First-principles data

1. amorphous InGaZnO4, Zn atom (bonded to 5 O; 3.72 Å from the defect) at an O vacancy holding one H (charge -1; as H on metal; the missing O was bonded to 2 In and 1 Zn; nearest metals In at 2.0 Å, In at 2.1 Å, Zn at 2.4 Å, Ga at 2.8 Å and Ga at 2.9 Å): HSE06 on r2SCAN geometries (remark: such values missed their lab check; a learned potential made the glass; metals trap two of the electrons, and in HSE06 such forms are almost never as stable as charge +1) quadrupole coupling C_Q of ⁶⁷Zn 20.9 MHz